We ran r2SCAN+rVV10 on Sn3PbCl4I4 (space group No. 1) and found that its average distance between Sn and its 7 nearest neighbours is 3.179 angstrom.